Simulation summary

Crystal  Symmetry  System  Method  Remark  Result
amorphous InGaZnO_x (In/Ga/Zn molar ratio 2/1/3)  -  O atom (neighbours Zn at 1.90 Å (which has 4 O), Zn at 1.92 Å (4 O), Zn at 1.99 Å (4 O), In at 2.19 Å (5 O)), undefected host, quenched structure no. 7, broadening width 1 eV, energies corrected to reproduce the experimental peak in ZnO  r2SCAN with half a core hole  not checked against measurements; a learned potential made the glass  X-ray absorption cross section at the single peak of the oxygen K edge 1.30 Mb
amorphous In-Ga-Zn oxide (In:Ga:Zn = 5:1:3)  -  Zn atom (bonded to 4 O; 3.28 Å from the defect) at an O vacancy with one H 2.4 Å away (charge -1; as H on metal; the missing O was bonded to 2 In, 1 Ga and 1 Zn; the metals nearest to the vacant site are In at 1.5 Å, In at 1.8 Å, Zn at 2.6 Å, Ga at 2.9 Å and Zn at 3.7 Å)  r²SCAN  such values missed their lab check; a learned potential made the glass; it may ionize in a larger cell; metals trap two of the electrons, and in HSE06 such forms are almost never as stable as charge +1; the sign means little, as η is near 1  electric quadrupole interaction constant C_Q(⁶⁷Zn) 10.5 MHz; EFG asymmetry parameter η 0.94
elemental silicon-I  -  pair made of a cobalt interstitial and zinc at a substitutional site, charge 0, spin 1/2, about Cs symmetry, nucleus: Si with 4 Si at 2.36 to 2.39 Å and 1 Co at 2.84 Å, 2.84 Å from the atom with the most spin  HSE  the ground state is unsure; may be spin-contaminated; the isotropic part lacks core polarization  smallest-magnitude principal value of the ²⁹Si hyperfine tensor -17.5 MHz; ²⁹Si hyperfine parameter A2 (principal values ordered by magnitude) -18.5 MHz; largest-magnitude principal component of A(²⁹Si) -21.4 MHz
α-cristobalite SiO2(101) with 4.9 single silanols per nm²  -  O atom (in C4H12NO3Si; bonded to O and Si) of the adsorbed product of the step O-SiMe2(NMe2)* + O3 → O-SiMe(NMe2)(OOOMe)* (earlier: SiMe2(NMe2)2 binds at O-H and loses NMe2 as HNMe2), coverage 0.61 per nm²  r2SCAN ΔSCF on r2SCAN+rVV10 geometries  not checked against measurements; the product may have lower forms; less sure, as electrons probably drifted into a level that the hole pulls down  O 1s binding energy shift relative to O bonded to O in gas-phase O3 -3.95 eV; final-state relaxation contribution to the O 1s chemical shift referenced to O bonded to O in the free O3 molecule -1.98 eV
HCOOH(ads) → HCOO(ads) + H(ads) on Ru(0001) at a PF3 precoverage of 2.9 nm⁻²  -  cell cross-section 1.02 nm^2  optB88-vdW//rev-vdW-DF2  the same calculation in rev-vdW-DF2 missed its lab check on clean surfaces' barriers; any barrier to entering the layer is left out  Ea,app (from the gas-phase reactant) -0.64 eV
NH2/NH-terminated β-Si3N4(0001) with 6.0 NH2 nm⁻² and 6.0 NH nm⁻²  -  N atom (in a molecule with no bond to the surface; bonded to N and C) of intact adsorbed benzotriazole, adsorbate coverage of 0.67 per nm²  r2SCAN on r2SCAN+rVV10 geometries  -  ground-state QTAIM charge of N -0.59 e
m-hafnium dioxide  -  pair made of substitutional zirconium on the hafnium site and substitutional silicon on the hafnium site, charge +1, spin 1/2, about C1 symmetry, nucleus: O with 1 Si at 1.78 Å, 1 Hf at 2.39 Å and 1 Zr at 2.52 Å, 2.18 Å from the atom with the most spin  r2SCAN on HSE06 geometries  -  oxygen-17 quadrupole coupling constant (QCC) 6.96 MHz; Voronoi atomic spin population ρ 0.434 electrons
SF6 on fluorinated bixbyite Y2O3(111) (3.1 bridging F/nm²)  -  coverage 0.52 × 10¹⁴ cm⁻², molecular state  RPBE-D3//r2SCAN+rVV10  not checked against measurements  Ead (negative values indicate attraction to the surface) -0.30 eV
ligand redistribution TiHI3(g) + SiH4(g) → TiH2I2(g) + SiH3I(g)  -  -  ωB97X-D3(BJ)  -  entropy of activation at 298 K and 1 bar (singlet pathway, from separated reactants) -156.2 J/(mol K); ZPE correction to the singlet barrier height measured from the isolated reactants 11.0 kJ/mol
hexagonal tantalum mononitride (TaN)  P-6m2, #187  Sb_i migration  r²SCAN  -  Q_Bader(Sb), lowest-energy state -0.35 e; magnetic moment of the antimony atom in the minimum-energy configuration 0.06 Bohr magnetons; ground-state relaxation volume 31.0 Å³; d_min(Sb-N) in the lowest-energy configuration 2.12 Å; d_min(Sb-Ta) in the lowest-energy configuration 2.44 Å
the reaction CCHCHCHC* → CHCHCHC* + C* on Pt(111)  -  -  RPBE//rev-vdW-DF2  the barrier may be too low, as DFT didn't follow the whole path  barrier height from the adsorbed reactant to the transition state 1.87 eV
near-interface Si vacancy, Hf0.5Zr0.5O2/SiO2 on (001) Si  -  Si region, 7.2 Å from its upper (001) boundary with SiO2 (interface no. 1), 4 Si in the site's first coordination shell  TASK  one site in one model; a nearby site is lower; a lower state of another sort isn't counted; the same calculation in HSE06 missed its lab check  effective Hubbard correlation energy U of the defect at charge +1 0.43 eV